Computed values

compound, system, functional, remark, result
first transition state in the aqueous cleavage of the Si-O bond of Si(OSi(OH)3)F2-OSi(OH)3 (a cluster model of SiO2) by F⁻, "3 further explicit waters, etchant at 1 mol/L, associative path; at this point: Si-F forms", ωB97M-V/SMD//B3LYP-D4, -, Si-O Wiberg bond order (bond to the leaving group) 0.74; intrinsic atomic orbital charge on the central Si 2.03 e; intrinsic atomic orbital charge on the leaving O -1.02 e; Si-F Wiberg bond order (forming bond) 0.19
Gd dopant on the Hf site at the 180° (010) domain wall in orthorhombic Pca2_1 Hf₀.₅Zr₀.₅O₂, "with the tetragonal pattern kept and the polar layers in register, cations ordered in planes that alternate along c, charge -1, defect at (0, 0, 0) of the non-polar parent's cell, one defect per 53 Å² of wall", LDA on r²SCAN+rVV10 geometries, "not checked against measurements; the wall is held partway through a step, so it depends on the defects' spacing; uncorrected for its images' field, which can attract the wall", binding energy to the wall (positive if they attract) 0.290 eV
O-doped zinc-blende Al₀.₆₇Sc₀.₃₃N with 12.5% anion substitution and compensating cation vacancies on 4.17% of cation sites, "stress-free, one quasi-random Al30Sc16N42O6 cell", HSE06 on r²SCAN+rVV10 geometries, not checked against measurements, highest filled level relative to the wurtzite phase's (aligned at the anions) 0.15 eV; lowest empty level relative to the wurtzite phase's (aligned at the anions) -0.82 eV
amorphous Al2O3 with 7.2 OH per nm², "Mo(CO)6 adsorbed on a full inhibitor layer of benzotriazole (bound by benzotriazole + OH* → C6H4N3* + H2O; 3.6 per nm²), 1.11 nm² cell", rev-vdW-DF2//r²SCAN+rVV10, not checked against measurements; one patch of a glass that a learned potential made; the slab has a lower form, molecular adsorption energy (negative if bound) -0.48 eV
aq. reaction producing NH₃ + SiCl(OH)₃ from HCl + Si(OH)₃(NH₂), "undissociated molecules at 1 mol/L in pure water, no explicit solvent", PBE0-D3(BJ)/SMD//B3LYP-D4, checked against only a few measurements, Gibbs energy of reaction at 25 °C -37.6 kJ/mol
c-elemental silicon, "Mo interstitial defect (Moᵢ), charge +1, spin 1/2, about C3v symmetry, nucleus: Si with 4 Si at 2.36 to 2.37 Å, 5.93 Å from the atom with the most spin, mean of 3 alike", HSE, sensitive to the k-mesh; the isotropic part lacks core polarization, isotropic ²⁹Si hyperfine coupling a -6.35 MHz; axial ²⁹Si hyperfine coupling b (A∥ = a + 2b) -1.03 MHz
silicon nitride cluster model Si(NH₂)₂F-NHSiH₃ in the second intermediate state of its Si–N bond-breaking reaction with aqueous OH⁻, "1 further explicit water, etchant at 1 mol/L, associative path; at this point: adduct", B3LYP-D4/C-PCM, -, Si-N distance (bond to the leaving group) 2.122 Å; Si-O distance (new bond) 1.665 Å; angle between the new bond and the bond to the leaving group 88 degrees
gas-phase dissociative electron attachment e⁻ + RhCp(NMe3) → Rh(NMe3) + Cp⁻, -, ωB97M-V//ωB97X-D3(BJ), not checked against measurements, thermochemical threshold energy at 0 K 1.57 eV
glassy InGaZnO₄, "O atom (of a hydroxyl; neighbours In at 2.13 Å (which has 5 O), In at 2.17 Å (6 O); H at 0.985 Å; 0.98 Å from the defect) at an O vacancy holding two H (charge 0; as one H on metal and a hydroxyl; the missing O was bonded to 3 In; nearest metals In at 2.0 Å, In at 2.1 Å, In at 2.3 Å, Zn at 3.0 Å and Zn at 3.2 Å)", LAK on r²SCAN geometries, "such values missed their lab check; a learned potential made the glass; it may ionize in a larger cell; includes a lasting rearrangement of the glass; the sign means little, as η is near 1", quadrupole coupling C_Q of ¹⁷O -4.52 MHz; field-gradient asymmetry η 0.82
gas-phase dissociative ionization e⁻ + SnH2Et → SnH2 + C2H5⁺ + 2 e⁻, -, B2GP-PLYP-D3(BJ)//ωB97X-D3(BJ), not checked against measurements, thermochemical threshold energy at 0 K 9.61 eV
a free-standing (001) film of 6 cation layers cut from polar orthorhombic (Pca21) HfO2, "polar axis c, 1×2 cell, with 2 × (OH⁻ added on the positive face and H⁺ added on the negative face), doped with 1 Y for Hf and 1 interstitial H per 52 Å² cell, dopants in the middle layers", r²SCAN on r²SCAN+rVV10 geometries, not checked against measurements; includes a lasting rearrangement of the host; sensitive to the arrangement of H; its sign can depend on which middle layer the dopants took, change on doping in the vacuum-level step (polarization's positive face minus polarization's negative face) -0.22 eV
reaction Cu(dmap)* → Cu(CH3N(CH3)CH2CH(CH2)O)* + H* on Al-terminated θ-CuAl2(001), dmap: 1-dimethylamino-2-propoxide, rev-vdW-DF2, this method missed its lab check, activation barrier from the adsorbed reactant 1.61 eV
"fluorinated beta-Ga₂O₃(010), 11.6 F/nm²", "reaction Ga(NH3)* + 3 F* → Ga vacancy + GaF3(NH3)(g) at a top Ga atom (originally bonded to 3 F and 2 O), 1.37 nm² cell", rev-vdW-DF2//r²SCAN+rVV10, "not checked against measurements; the surface is metastable, as it has a lower form", desorption energy of the etch product 4.42 eV
SiI₃OCH(CH₃)₂* dissociation into SiI₂OCH(CH₃)₂* and I* on the Si-terminated C49-TiSi₂(021) surface (a < c < b), -, harmonic transition-state theory on RPBE//rev-vdW-DF2, "the reactant is unbound in this method, so this means little", log10 of the forward rate constant in s⁻¹ (200 °C) 11.8; log10 of the forward rate constant in s⁻¹ (300 °C) 11.9; log10 of the forward rate constant in s⁻¹ (400 °C) 12.0
polar orthorhombic (Pca21) HfO2 with Gd on 6.25% of the cation sites and Ta on 6.25% of the cation sites, "stress-free, one quasi-random Hf28Gd2Ta2O64 cell, lowest unconstrained path found for polarization reversal in 32 formula units", HSE06 on r²SCAN+rVV10 geometries, not checked against measurements, switching barrier 65.0 meV per formula unit
CN loss from CNC(CH₂)NC* to give CH₂CNC* and CN* on Ru(0001) with a pre-existing adlayer of 3.9 CN per nm², 1.02 nm² cell, rev-vdW-DF2, -, N-C distance in the transition state (breaking bond) 2.05 Å; magnitude of the transition state's imaginary frequency (rigid slab) 324 cm-1; net Bader charge on the adsorbate in the transition state -1.20 e; zero-point correction to the forward barrier -0.10 eV
baddeleyite-type hafnium dioxide, "Se dopant on an O site (Se_O), on the O site with 3 Hf neighbours at a mean 2.08 Å, net spin 1 μB at charge +3 and 0 μB at charge +2", DD-r²SCAN, it has rearranged away from the named sites; one charge is never the lowest (negative U), mass-weighted displacement ΔQ between the charge states (+3/+2) 3.97 amu^½ Å; largest displacement of an atom between the charge states (+3/+2) 0.26 Å
HfO₂ (polar orthorhombic Pca2₁) doped with Y on 6.25% of the cation sublattice and charge-balanced by vacancies on 1.56% of O sites, "(001) film at +1% biaxial strain, one quasi-random Hf30Y2O63 cell, single domain, axis 1 the long one and 3 along the polarization as counted from fluorite", GGA-PBEsol, not checked against measurements, elastic constant C44 83 GPa; elastic constant C55 74 GPa; elastic constant C66 109 GPa
"Al-doped, O-deficient anatase TiO₂ (2 Al_Ti + 1 V_O in 12 f.u.)", "lowest arrangement found, stress-free, space group C2/m", r²SCAN+rVV10, not checked against measurements, share of O in the valence band edge 0.96; share of Ti in the conduction band edge 0.94; share of O in the conduction band edge 0.06
gas-phase reaction InH2(OH) → InH2 + OH, -, r²SCAN-D4//PBE0-D3(BJ), not checked against measurements, bond dissociation enthalpy at 298 K 375.6 kJ/mol
"acidic Si–O hydrolysis (cluster: Si(OSiH₃)₃-OSiH₃, model for: SiO₂, etchant: aq. H₃O⁺)", "3 further explicit waters, etchant at 1 mol/L, a second alternative to the lowest path found, associative path", r²SCAN-D4/SMD//B3LYP-D4, "this method missed its lab check; probably too high, as the hydronium must stay beside the bond", Gibbs energy barrier at 25 °C (largest rise from the reactants or any minimum reached first) 98.4 kJ/mol
wurtzite zinc monoxide, "Nb dopant on a Zn site (Nb_Zn), charge +3, no free-carrier scattering, 1e20 defects/cm³, averaged over directions", PBEsol (partly with r²SCAN force constants) + T-matrix and Boltzmann transport, the same calculation in r2SCAN missed its lab check on dopants that give free carriers; the defect's scattering is probably a little low; the change in the bonds probably reaches beyond the atoms calculated, lattice thermal conductivity at 300 K (free paths limited by boundaries to 20 nm) 7.22 W/(m K); lattice thermal conductivity at 300 K (free paths limited by boundaries to 100 nm) 11.6 W/(m K); lattice thermal conductivity at 300 K (free paths limited by boundaries to 1000 nm) 17.2 W/(m K)
missing O atom near the interface of amorphous HfO₂ with amorphous InGaZnO₄, "0.9 Å into the amorphous InGaZnO4 from interface 2, at a site bonded to 2 Ga + 1 Hf, Fermi level at the VBM of amorphous InGaZnO4, against O2 molecules", r²SCAN, one site in one model; not checked against measurements, formation energy (charge 0) 4.72 eV
elementary step SiH₂N(C(CH₃)(NCH₃))(CH₃)* → SiH₂* + Me-amd* on NiSi(111) with mixed Ni/Si termination, "Me-amd: N,N'-dimethylacetamidinate", harmonic transition-state theory on r²SCAN+rVV10//rev-vdW-DF2, the same calculation in rev-vdW-DF2 missed its lab check on barriers, "log10 of the forward rate constant in s⁻¹ (200 °C) 3.8; log10 of the forward rate constant in s⁻¹ (300 °C) 5.6; log10 of the forward rate constant in s⁻¹ (400 °C) 6.9; log10 of the backward rate constant in s⁻¹ (300 °C, per site at unit coverages) 3.3"